Q: What does vdW-DF-cx give for NbAgCo3Ni (R3m)?
A: The calculated electronic band gap is 0.0 eV.

Task: estimate the PET-OMat-S (machine-learned potential) result for orthorhombic ZrSi<sub>2</sub>CGe<sub>2</sub> (No. 44) ((100) plane strained biaxially by -3%).
Answer: mean atomic volume 19 Å3/atom

Q: What does MS-B86bl give for Ag2AsGaO4 (P-3m1) (remark: doubtful)?
A: The m<sub>h</sub>* (harmonic average over directions) is 2.880 m0.

Task: estimate the PBEsol result for monoclinic LuS<sub>2</sub> (No. 12).
Answer: mean atomic volume 21 Å3/atom

Q: What does PBEsol give for tetragonal Hg<sub>2</sub>GePbBi<sub>4</sub> (No. 82)?
A: The ΔH<sub>f</sub> is 0.2 eV/atom.

Task: estimate the r2SCAN result for SrCa2Zn (P4mm).
Answer: mean density of states in a window of roughly ±0.2 eV centred on E<sub>F</sub> 0.985 states/eV per atom, average Fermi velocity 3.309 10⁵ m/s, direction-averaged Drude plasma frequency 3.809 eV, intraband plasma frequency ω<sub>p</sub> (E ∥ ab) 3.700 eV, ω<sub>p</sub> ∥ c 4.020 eV and directionally averaged resistivity–mean free path product 17.00 10⁻¹⁶ Ω m²

Q: What does N12 give for PtMnTe4 (P2/m) (remark: not the ground state)?
A: The magnetic moment is 0.5 μ_B/atom.

Task: estimate the PBEsol result for monoclinic InTl<sub>3</sub>Ba<sub>4</sub>Sb<sub>4</sub> (No. 8).
Answer: m<sub>h</sub>* (harmonic average over directions) 0.397 m0, isotropic shear modulus μ (Hill approximation) 17.08 GPa, isotropic Young's modulus in the Voigt–Reuss–Hill (VRH) scheme 43.37 GPa, highest Γ-point phonon frequency of the simulation cell 127.6 1/cm, excess enthalpy over a mechanical mixture of P63mc BaTlSb and P63mc BaInSb 1.353 meV atom⁻¹ and Poisson's ratio from the Hill-averaged bulk and shear moduli 0.269

Q: What does PBEsol give for rhombohedral AlGaP<sub>2</sub> (No. 160)?
A: The polycrystalline transverse sound velocity is 3.822 km/s and the θ<sub>D</sub>^el is 461.3 K.

Q: What does optB88-vdW give for Mg2ZnN2 (C2/m)?
A: The calculated electronic band gap is 0.6 eV.

Q: What does HSE06 give for tetragonal RhMnCaP<sub>2</sub> (No. 119) (uniaxial strain ε = -0.5% along [100]) (remark: without LO-TO splitting)?
A: The ω<sub>max</sub>(Γ) is 407 1/cm.

Task: estimate the r2SCAN result for KTlAu4Nb2S8 (Pm).
Answer: ΔH<sub>f</sub> -0.7 eV/atom

Task: estimate the rev-vdW-DF2 result for orthorhombic ZnIr<sub>3</sub> (No. 47).
Answer: mean atomic volume 14 Å3/atom

Q: What does PBEsol give for TiSi4TaC6 (P3m1)?
A: The ΔH<sub>f</sub> is -0.1 eV/atom.

Q: What does MS-B86bl give for Na2ZnGeSeS3 (Cm)?
A: The electron effective mass m* is 0.29 m0.

Q: What does r2SCAN give for CsNa2Bi (Pmmn) (-1% uniaxial strain along [010])?
A: The mean atomic volume is 41 Å3/atom.

Q: What does MACE-MPA-0 (machine-learned potential) give for monoclinic GaBiS<sub>3</sub> (No. 11)?
A: The ΔH<sub>f</sub> is -0.5 eV/atom.

Q: What does r2SCAN give for orthorhombic GaAl<sub>4</sub>N<sub>5</sub> (No. 71) ((001) plane strained biaxially by -1.2%)?
A: The E(ε) − E(0) is 5.380 meV atom⁻¹ and the avg. in-plane stress (+ = tension) is -8.653 GPa.

Q: What does RS-DDH give for cubic RbKTe (No. 216)?
A: The calculated E<sub>g</sub>^dir is 3.740 eV.

Task: estimate the PET-OMat-S (machine-learned potential) result for rhombohedral GaIn<sub>4</sub>AsSb<sub>4</sub> (No. 160) (4.5 GPa).
Answer: mean atomic volume 31 Å3/atom

Q: What does BLYP give for rhombohedral Ir<sub>4</sub>Ru (No. 166)?
A: The calculated electronic band gap is 0.0 eV.

Task: estimate the PET-OMAD-S+D3(BJ) (machine-learned potential) result for trigonal WSeS (No. 164) ((4+4) SL).
Answer: κ<sub>l</sub>,avg (300 K) 69.07 W m⁻¹ K⁻¹, lattice thermal conductivity perpendicular to the c axis at 300 K 102.3 W m⁻¹ K⁻¹, c-axis lattice thermal conductivity at 300 K 2.527 W m⁻¹ K⁻¹ and Tr(κ<sub>L</sub>)/3 at 300 K with zero isotopic mass variance 82.13 W m⁻¹ K⁻¹

Q: What does BEEF-vdW give for monoclinic BaSiP<sub>2</sub>O<sub>8</sub> (No. 12)?
A: The m<sub>h</sub>* (harmonic average over directions) is 2.125 m0.

Task: estimate the LDA result for orthorhombic CaCsI<sub>3</sub> (No. 63) (remark: doubtful: it includes the strain energy of another functional's geometry).
Answer: ΔH<sub>f</sub> -1.9 eV/atom